Simulation summary

When O-deficient site (V_O) with 2 F added, close to the a-SiO2/a-InGaZnO4 interface (0.8 Å deep in a-InGaZnO4, measured from interface 1) is calculated with HISS (remark: one site in one model; a lower structure may be missing; includes a wider rearrangement of the stack; not checked against measurements), the E_bind(2 F) referenced to free atoms, positive for binding, q = +2 for both initial and final states is 6.40 eV and the binding energy against dissociation into 2 free F atoms (positive = bound), at EF = EV of amorphous InGaZnO4 is 6.40 eV.